First-principles data

With r2SCAN meta-GGA, we obtain for an In atom (bonded to 6 O; 3.15 Å from the defect) at interstitial H (charge +1; as a hydroxyl; nearest metals Ga at 2.5 Å, In at 2.7 Å, In at 2.8 Å, Ga at 3.1 Å and In at 3.1 Å) in amorphous InGaZnO<sub>4</sub> (remark: such values missed their lab check, which had only other elements; a learned potential made the glass) a ¹¹⁵In C_Q of 143 MHz and an electric-field-gradient (EFG) asymmetry η of 0.28.